Simulation summary

[r2SCAN+U shifted to the HSE06 gap] Ba3Ce2O6 in C2/m: refractive index at 589 nm normal to the bc plane = 1.88, index of refraction for b-polarized light (589 nm) = 2.03, c-axis refractive index at 589 nm = 2.07
[r2SCAN+U+rVV10] tetragonal K₂VCl₄ in #139: in-plane (ab) electron effective mass = 0.88 m₀